First-principles data

With DFT (r2SCAN), we obtain for Hf₂N₄RbTi (space group R3m) a magnetic moment per atom of 0.00 Bohr magnetons per atom.
Calculations on GeS2 (space group Ibam) with HSE06+D3 yield a magnetic moment per atom of 0.00 Bohr magnetons per atom.
Calculations on half-Heusler BiHfIr with DFT (r2SCAN) yield a magnetic moment per atom of 0.00 Bohr magnetons per atom.
With r²SCAN+rVV10, we obtain for GaReSi (space group Fdd2) a magnetic moment per atom of 0.00 Bohr magnetons per atom.